When rhombohedral PbCaC₂O₆ [R3̄] is calculated with MACE-MPA-0 (machine-learned potential) (remark: without LO-TO splitting), the highest Γ-point phonon frequency is 1392 cm-1.